First-principles data

## a-In–Ga–Zn–O with cation ratio In:Ga:Zn = 4:1:1, In atom (bonded to 5 O at 2.09 to 2.18 Å), defect-free, quenched sample 5
r2SCAN meta-GGA results
remark: such values missed their lab check, which had only other elements; a learned potential made the glass
quadrupole coupling C_Q of ¹¹⁵In: 258 MHz
field-gradient asymmetry η: 0.31

## near-interfacial V_O defect with one N atom added, a-Al<sub>2</sub>O<sub>3</sub> on a-InGaZn<sub>4</sub>O<sub>7</sub>, 1.0 Å into the amorphous InGaZn4O7 from interface 1
HISS results
remark: one site in one model; a metastable level in HSE06; includes a wider rearrangement of the stack; the same calculation in HSE06 missed its lab check
transition level above valence band of amorphous InGaZn4O7 (+4/+3): 1.26 eV
transition level above valence band of amorphous InGaZn4O7 (+3/+2): 1.34 eV

## Ru adatom on freestanding 1H-MoS<sub>2</sub> (monolayer) with a triple S-column vacancy around one ring
rev-vdW-DF2 on r2SCAN+rVV10 geometries results
remark: not checked against measurements; assumes that the spin changes freely; leaving the opening costs more
barrier to pass through the sheet from its deepest site: 1.10 eV

## rhombohedral InGaZnO<sub>4</sub> (R3m) with Ta substituting for 11.1% of the Zn (1.4×10²¹ dopants per cm³), crystal with Ga and Zn in separate layers, periodic array of neutral dopants, at the undoped r2SCAN lattice, site symmetry m, no spin-orbit coupling
r2SCAN meta-GGA results
remark: the same calculation in HSE06 missed its lab check; another form is close in energy, and other methods may prefer it
optical effective mass along c (undoped host with as many electrons in rigid bands): 1.01 m_e
optical effective mass perpendicular to c (undoped host with as many electrons in rigid bands): 0.540 m_e

## monoclinic hafnium oxide, Se<sub>O</sub>, charge -1, spin 1/2, on the O site with 3 Hf at a mean 2.08 Å, about C1 symmetry, nucleus: Hf with 7 O at 2.05 to 2.24 Å, 3.48 Å from the atom with the most spin
DD-PBE0 on HSE06 geometries results
net spin on the atom (in its Voronoi cell): 0.013 electrons

## N diffusion along the Σ5 (001) twist grain boundary in bcc Mo
DFT (PBEsol) results
remark: the same calculation in r2SCAN missed its lab check
migration barrier of the interstitial N (along [310]): 1.71 eV
migration barrier of the interstitial N (along [-130]): 1.71 eV

## P(CH<sub>3</sub>)<sub>3</sub> adsorbed on the Al/Cu-terminated (101) surface of θ-CuAl<sub>2</sub>
RPBE//rev-vdW-DF2 results
remark: the same calculation in rev-vdW-DF2 missed its lab check
adsorption energy (negative if bound): -0.47 eV
formation energy (against CH4(g), PH3(g) and H2(g)): 1.26 eV

## regular Si-Ge bond near the interface of SiO2 on Ge(001), 0.2 Å into the amorphous SiO2 from interface 2, total charge +1, reaction: Si-H-Ge → Si-Ge + H on a nearby anion
HISS + transition-state theory with a kT/h prefactor results
remark: one path at one site in one model; an end point may not be fully relaxed; more than one step, with one saddle converged; not checked against measurements
log10 of the zero-point-corrected forward rate per second (at 125 °C): -2.7
log10 of the zero-point-corrected forward rate per second (at 400 °C): 3.9

## near-interface O interstitial in the o-Hf<sub>0.5</sub>Zr<sub>0.5</sub>O<sub>2</sub>(100)/a-Al<sub>2</sub>O<sub>3</sub> stack, 0.6 Å into the orthorhombic Hf0.5Zr0.5O2 from interface 1, bonded to 1 Hf + 1 O + 1 Zr at charge 0, bonded to 2 Al + 1 Hf + 1 Zr at charge -2, Fermi level at the VBM of orthorhombic Hf0.5Zr0.5O2, against O2 molecules
r2SCAN meta-GGA results
remark: one site in one model; the defect moves or rebonds away from this site; its depth differs with its charge; not checked against measurements
formation energy (charge -2): 4.29 eV

## wurtzite GaN in P63mc, In on Ga's site next to Li on Ga's site, charge -2, Cs symmetry, local vibrational mode: the 3rd highest of 9, mostly of atoms other than the defect's Li
PBEsol at r2SCAN's lattice results
remark: may lie within the host's longitudinal optical band
harmonic wavenumber: 726 cm-1

## a-GaZnO (Ga:Zn = 2:1), Ga atom (bonded to 5 O; to 4 O without the defect; 2.59 Å from the defect) at interstitial H (charge +1; as a hydroxyl; nearest metals Ga at 2.4 Å, Zn at 2.5 Å, Ga at 2.6 Å, Ga at 3.0 Å and Ga at 3.1 Å)
r2SCAN meta-GGA results
remark: such values missed their lab check; a learned potential made the glass
quadrupole coupling C_Q of ⁷¹Ga: -18.4 MHz
field-gradient asymmetry η: 0.67

## an In vacancy near the interface of Al2O3 on In0.5Ga0.5As(110), 7.0 Å into the In0.5Ga0.5As from interface 2, the lower (110) face of In0.5Ga0.5As against Al2O3, at a site bonded to 4 As
HSE06 hybrid DFT results
remark: one site in one model; one charge is only metastable; the defect moves or rebonds away from this site; this method missed its lab check
transition level above valence band of amorphous Al2O3 (+1/0): 4.07 eV
transition level below conduction band of amorphous Al2O3 (+1/0): 1.36 eV

## Al<sub>0.75</sub>Sc<sub>0.25</sub>N, layered hexagonal, buckling suppressed by constraint, Si dopant on 6.25% and compensating V<sub>cation</sub> on 2.08% of cation sites, clamped to the wurtzite phase's (0001) plane at -3% biaxial strain, one quasi-random Al32Sc12Si3N48 cell
r2SCAN+rVV10 results
effective coordination number of Al: 3.2
mean bond length of Al: 1.786 Å
effective coordination number of Sc: 3.9
mean bond length of Sc: 1.991 Å
effective coordination number of Si: 3.3
mean bond length of Si: 1.657 Å

## single S atom inserted into amorphous WSi<sub>2</sub>, in one cell, at the highest saddle of the easiest endless path, with nearby atoms Si 2.17, W 2.36, W 2.37, Si 2.45, W 2.78 Å away, without zero-point energy
RPBE on rescaled r2SCAN geometries results
remark: not checked against measurements; for H in metallic glasses such barriers are mostly above the measured ones; a learned potential made the glass
activation energy of permeation (per atom, from triplet S2 gas): 2.78 eV

## CH<sub>3</sub>CH<sub>2</sub>I on CH<sub>2</sub>CHCH<sub>2</sub>/Rh(111) at a precoverage of 3.0 CH<sub>2</sub>CHCH<sub>2</sub>/nm², 1.01 nm² cell
rev-vdW-DF2 results
net Bader charge on the adsorbate: 0.11 e
work function change on adsorption: -0.40 eV
highest harmonic wavenumber of the adsorbate: 3065 cm-1

## slab model of the monoclinic HfO<sub>2</sub> (001) surface (P21/c, free-standing, 6 cation layers), 2×1 cell, bare, doped with 1 Nb for Hf and 1 N for O per 53 Å² cell, dopants in the second cation layer
LDA on r2SCAN+rVV10 geometries results
remark: not checked against measurements
solution energy (taking up monoclinic NbON and giving off monoclinic HfO2): 0.535 eV per Nb
change on doping in the vacuum-level step (face near the dopants minus far face): -0.14 eV